HSE06 hybrid DFT run on Yb₄P₂O [No. 139] finished: volume = 20.7 Å³ per atom
PET-OMat-S (machine-learned potential) run on Ca2CoBiO6 [C2/m] finished: volume = 12.8 Å³ per atom